DFT results

1. trigonal ZrHf3C2S2 (P3m1, #156): AM05 electronic DOS in a window of about ±0.4 eV centered on the Fermi energy 0.207 states/eV per atom
2. orthorhombic Ge2Si2C (Imm2, #44), (100) facet, 5.4 Å thick film: r²SCAN (remark: doubtful: the cells may differ in a second way, such as a distortion that only some of them made, so their differences needn't come from the stated change) film thickness t from the outermost nuclear positions 4.865 Å
3. tetragonal Al3InSb4 (P-4m2, #115): mBEEF calculated maximum bandgap in the neighbourhood of the Fermi energy 1.289 eV, calculated HOMO-LUMO gap 1.289 eV
4. tetragonal TaB2 (I41/amd, #141), (110) facet, 11.2 Å thick film: r2SCAN+D3(BJ)+SOC work function Φ 4.18 eV; vs experiment: TaB2 (P6/mmm): work function = 4.09 eV (298 K)
5. tetragonal Pd2CaSiP (I4mm, #107), neutral silicon on the palladium site (Si_Pd), 25-atom simulation cell: r²SCAN electronic DOS in a window of about ±0.4 eV centered on the Fermi energy 0.340 states/eV per atom
6. trigonal MoW2SiC4 (P3m1, #156), (11-20) facet, 4.7 Å thick film: GGA-PBEsol specific surface energy 2.10 J/m^2
7. hexagonal SnZnNi6 (P-6m2, #187), neutral zinc on the nickel site (Zn_Ni) (site 1 of 2), 24-site supercell, all Δμ = 0 relative to the elemental phases: HSE (remark: doubtful: it includes the strain energy of another functional's geometry) defect formation energy -0.16 eV
8. orthorhombic Pd2LuSi (Pnma, #62), (100) facet, 3.6 Å thick film: r²SCAN average distance from each atom to its closest neighbor 2.489 Å, film thickness t from the outermost nuclear positions 2.059 Å, shortest interatomic distance 2.383 Å
9. SrPdNiGa5 (Imm2): PET-OMat-S (machine-learned potential) lowest optical-branch frequency at the BZ center (negative for an imaginary mode) 54.71 cm^-1
10. orthorhombic BiInO4 (Cmmm, #65): GGA-PBEsol bulk modulus B0 148 GPa
11. monoclinic Mo3Zr9Hf3C14F (Cm, #8): HSE03 electronic DOS in a window of about ±0.4 eV centered on the Fermi energy 0.223 states/eV per atom
12. orthorhombic Sn2Ta (Fddd, #70), (100) facet, 8.4 Å thick film: GGA-PBEsol electronic DOS in a window of about ±0.2 eV centered on the Fermi energy 0.743 states/eV per atom
13. Ta2O5 (Cmmm), Bi substituting for Ta, 12.5% Bi: HSE calculated maximum bandgap in the neighbourhood of the Fermi energy 2.818 eV, calculated HOMO-LUMO gap 2.818 eV; vs experiment: undoped Ta2O5 (phase not stated): band gap = 4.0 eV
14. tetragonal CeS2 (P4/nmm, #129), iodine dopant on a sulfur site (I_S) (8-fold site), 1 out of 16: MGGAC (remark: doubtful: the cells may be in different spin or electronic states, so their differences needn't come from the stated change) net spin magnetic moment per cell 6.277 μ_B
15. tetragonal GaAu2BaGe (P4/nmm, #129), (100) facet, 9.2 Å thick film: r²SCAN average distance from each atom to its closest neighbor 2.777 Å, film thickness t from the outermost nuclear positions 7.084 Å, shortest interatomic distance 2.542 Å
16. orthorhombic Al3Ni3Co2 (Amm2, #38): r²SCAN (remark: doubtful: it includes the strain energy of another functional's geometry) heat of formation -0.46 eV/atom
17. hexagonal Pt2B (P63/mmc, #194), cadmium dopant on a platinum site (Cd_Pt), 1 out of 16: HSE electronic DOS in a window of about ±0.4 eV centered on the Fermi energy 0.332 states/eV per atom
18. rhombohedral CsClF6 (R-3, #148): HSEsol calculated bandgap energy 4.62 eV
19. orthorhombic Ti4Zr3As4 (Immm, #71), germanium dopant on an arsenic site (Ge_As) (8-fold site), x_Ge = 25%: HSE electronic DOS in a window of about ±0.4 eV centered on the Fermi energy 0.462 states/eV per atom
20. orthorhombic Pt5Cr3 (Cmmm, #65): HSE net magnetization 1.35 Bohr magnetons per atom
21. Tl2ZnSnSe4 (I-42m): r²SCAN heat of formation -0.57 eV/atom
22. monoclinic Ga8PAs7 (P2, #3), aluminum dopant on a gallium site (Al_Ga) (site 3 of 4), 1 out of 16: HISS calculated maximum bandgap in the neighbourhood of the Fermi energy 1.990 eV, calculated HOMO-LUMO gap 1.990 eV
23. tetragonal Pd6NbMg (P4/mmm, #123), scandium dopant on a niobium site (Sc_Nb), 1 out of 4: SG4 electronic DOS in a window of about ±0.4 eV centered on the Fermi energy 0.667 states/eV per atom
24. tetragonal RuMo8 (I4/mmm, #139): GGA-PBEsol (remark: without LO-TO splitting) ω_max(Γ) 249 cm^-1
25. monoclinic Mg3Cd3Se5Te (Cm, #8): MS0 (remark: doubtful: it includes the strain energy of another functional's geometry) heat of formation -0.94 eV/atom
26. Ni4Pd4Rh, thin (100)-oriented layer, ca. 8 Å thick, in the ordered crystal's own setting, outermost Ni sites occupied by Au: GGA-PBEsol electronic DOS in a window of about ±0.2 eV centered on the Fermi energy 1.256 states/eV per atom, spin polarisation of the electronic states near the Fermi level -53.10 %, largest local magnetic moment (spin contribution) 0.911 μ_B
27. Au5In2 (C2/c), (110) surface, 9.6 Å film: HISS (remark: doubtful: the cells may differ in a second way, such as a distortion that only some of them made, so their differences needn't come from the stated change) work function Φ 4.75 eV
28. monoclinic SnNiAuIn (C2/m, #12): GGA-PBEsol heat of formation -0.24 eV/atom
29. NdTeCl, thin (001)-oriented layer, ~8 Å thick, outermost Te replaced by Se: GGA-PBEsol average distance from each atom to its closest neighbor 3.013 Å, thickness t measured between outermost atomic centres 5.462 Å, distance from a substituted site to the nearest host atom in the film 3.227 Å
30. PbFCl-type EuOCl (P4/nmm), neutral Eu vacancy, 24-atom cell: HSE12 net spin magnetic moment per cell 39 μ_B, largest local magnetic moment (spin contribution) 5.957 μ_B
31. trigonal Sn3In3Au4 (P3m1, #156), platinum dopant on a gold site (Pt_Au) (site 4 of 4), x_Pt = 25%: r²SCAN electronic DOS in a window of about ±0.4 eV centered on the Fermi energy 0.331 states/eV per atom
32. Cd3Hg2Te5 (Cm), neutral Cd-on-Hg antisite, 30-atom cell, from the pure elements: DFT-LDA (remark: doubtful: it includes the strain energy of another functional's geometry) defect formation energy -0.44 eV